ordered Ga<sub>0.75</sub>Al<sub>0.25</sub>Te<sub>0.25</sub>Se<sub>0.75</sub> (P3m1), at 1 GPa
functional: DFT (LDA)
calculated band gap: 0.46 eV

tin selenide (SnSe) (P6<sub>3</sub>mc)
functional: DFT-r2SCAN
calculated band gap: 0.93 eV
experiment: SnSe (orthorhombic, Pnma): band gap 0.9 eV

TiTa (Pmmn), on the lattice of TiMo
functional: HISS+SOC
calculated band gap: 0.00 eV

Ba2SBr2 (R-3m), on the lattice of Pb2SBr2
functional: BEEF-vdW
calculated band gap: 3.18 eV

BrI (Cmcm), relaxed from Cmcm
functional: rev-vdW-DF2
calculated band gap: 1.03 eV

chlorine (Cl) (Cmce)
functional: HSE06+D3
calculated band gap: 4.39 eV

Hf<sub>3</sub>Br<sub>2</sub>Cl<sub>4</sub> (P3m1), -2.25% biaxial strain parallel to (0001)
functional: TASK
calculated band gap: 0.98 eV

rutile-type tungsten dioxide, +1% biaxial strain parallel to (100)
functional: DFT-PBEsol
calculated band gap: 0.00 eV

He (P63/mmc)
functional: RS-DDH
calculated band gap: 26.25 eV

C4H6N6O3 (C2/c)
functional: HSE06+D3
calculated band gap: 3.44 eV

potassium hexafluorobromate (KBrF<sub>6</sub>) (R-3m)
functional: DFT-HSE06
calculated band gap: 4.92 eV

Cu2ZnGeSe4 (Pmn21)
functional: DFT-HSE06
calculated band gap: 1.05 eV
experiment: Cu2ZnGeSe4 (phase not stated): band gap 1.6 eV (direct)

tungstenite (tungsten disulfide) (P6<sub>3</sub>/mmc)
functional: DD-r2SCANH
calculated band gap: 1.66 eV
experiment: band gap 1.35 eV (layer-type)

Pt<sub>3</sub>SSe<sub>3</sub>Te<sub>2</sub> (Cm), (001)-plane biaxial strain: +2%, cell clamped out of plane
functional: DFT-HSE06
calculated band gap: 0.00 eV

Pb<sub>2</sub>Sn<sub>2</sub>HgS<sub>5</sub> (Cm), Cm ordering, 50% unlike pairs
functional: DFT-r2SCAN
calculated band gap: 0.88 eV

CdLaAu<sub>2</sub>Zn<sub>2</sub> (P-3m1), [11-20] axis strained uniaxially by +2.25%
functional: r2SCAN+SOC
calculated band gap: 0.00 eV

ordered ZrSSe<sub>0.75</sub>Te<sub>0.25</sub> (P3m1)
functional: mBEEF
calculated band gap: 0.00 eV

Sr<sub>2</sub>MgSe<sub>3</sub> (P-3m1)
functional: DD-PBE0
calculated band gap: 3.22 eV

PdNi<sub>4</sub>In (P-6m2)
functional: DFT-PBEsol
calculated band gap: 0.00 eV

Al<sub>2</sub>SiO<sub>5</sub> (Pnnm), at 8 GPa
functional: DFT-HSE06
calculated band gap: 7.04 eV
experiment: Al2SiO5 (andalusite, Pnnm) at ambient pressure: band gap 9.2 eV (300 K, normal-incidence specular reflectance)

BaCaHgP2 (P1), P1 order with 64% unlike pairs
functional: DFT-PBEsol
calculated band gap: 0.39 eV

Y<sub>3</sub>Sc<sub>2</sub>SiTe<sub>5</sub> (C2/m), -1.6% biaxial strain parallel to (010)
functional: HSEsol+SOC
calculated band gap: 0.00 eV

Ag<sub>2</sub>CuAl<sub>4</sub> (R-3m)
functional: DFT-r2SCAN
calculated band gap: 0.00 eV

SrMoS<sub>3</sub> (Pm-3m), at 6 GPa
functional: DFT-PBEsol
calculated band gap: 0.00 eV

NbS (P-6m2), +2.25% biaxial strain in the (0001) plane, other dimensions held
functional: DFT-PBEsol
calculated band gap: 0.00 eV

CsAgC<sub>2</sub> (P4<sub>2</sub>/mmc)
functional: DFT-HSE06
calculated band gap: 3.58 eV

BiGaSeO<sub>6</sub> (P312), constrained to the BiGaTeO<sub>6</sub> lattice
functional: DD-r2SCANH
calculated band gap: 3.42 eV

TiSn<sub>2</sub>S<sub>3</sub>Se<sub>3</sub> (R3)
functional: DFT-HSE06
calculated band gap: 0.75 eV

Ga<sub>4</sub>Al<sub>3</sub>P<sub>2</sub>As<sub>5</sub> (Imm2)
functional: DFT-HSE06
calculated band gap: 2.08 eV

Ba2MgCdAs4 (I-4m2)
functional: rVV10
calculated band gap: 0.00 eV

SrPbPBr (Pmm2)
functional: HISS
calculated band gap: 0.90 eV

VOBr3 (Aem2)
functional: MS1
calculated band gap: 2.38 eV